| Formula | Space group | System | Functional | Remark | Result |
|---|---|---|---|---|---|
| tetragonal Cu4O3 | I4_1/amd | N-on-O substitution (site 1 of 2), doped with 16.7% nitrogen | WC | - | density of states N(E) averaged over approximately EF ± 0.4 eV 0.404 states/eV per atom; total magnetic moment per cell 0.001 Bohr magnetons; highest spin magnetic moment among all atomic sites 0.000 Bohr magnetons |
| CoPt2Ge4 | C2/m | - | vdW-DF3-opt2 | - | density of states N(E) averaged over approximately EF ± 0.2 eV 0.344 states/eV per atom |
| RbKNaSb | F-43m | (110) surface, 14.4 Å film | HISS | - | ionization potential 2.40 eV |
| monoclinic Hf3BSe3 | P2_1/m | neutral B vacancy, 28-atom cell, chemical potentials of the pure elements | HSE06 | doubtful: it includes the strain energy of another functional's geometry | energy of formation 2.87 eV |
| tetragonal Co2PdGe2 | P4/mbm | (100) facet, film 13.6 angstroms in thickness | r2SCAN | doubtful | specific surface energy 1.51 J m⁻² |
| monoclinic Sn3S4Se2 | C2/m | - | PET-MAD-S 1.6+D3(BJ) (machine-learned potential) | without LO-TO splitting | highest-frequency Γ mode without LO–TO splitting 331 cm-1 |
| monoclinic Ti2Zr2N3 | C2/m | (001) facet, film 15.3 angstroms in thickness | PBEsol | - | E_vac − EF 3.54 eV |
| ZrS | - | slab model of the (100) surface, approx. thickness 9 Å, Te instead of the outermost S | r2SCAN | - | E_vac − EF 3.74 eV |
| cubic SiSn | I2_13 | (001) facet, H-capped slab of thickness 10.7 Å | PBEsol | - | E_vac − EF 4.07 eV |
| tetragonal IrCs2Cl4Br2 | I4/mmm | (101) facet, film 11.9 angstroms in thickness | rMS-RPBEl | doubtful: it includes the strain energy of another functional's geometry | specific surface energy 0.00 J m⁻² |
| orthorhombic Ba2Si | Pnma | (001) facet, film 5.0 angstroms in thickness | WC | - | computed bandgap energy 0.00 eV |
| orthorhombic Cd2Zn2Pd4PtNi3Sc4 | Fmm2 | - | r2SCAN | - | density of states N(E) averaged over approximately EF ± 0.4 eV 0.511 states/eV per atom; ΔH_mix relative to Sc2Pt2Pd2ZnCd (P-4m2) and Sc2Ni2Pd2ZnCd (P-4m2) 5.610 meV/atom |